[HSE06 on r2SCAN geometries] one extra Tl atom in 7% F fluorosilicate glass (SiOF), charge +3, Fermi level at mid-gap, mean over cells' lowest sites (remark: not checked against measurements; the glass is a bond-switching model): solution energy (atomic Tl reference) = 7.33 eV
[PBEsol on r2SCAN geometries] added Ge atom in a-Ta39Al14N47, relaxed from the largest voids, mean over sites (remark: not checked against measurements; a learned potential made the glass): solution energy referenced to bulk Ge = 1.88 eV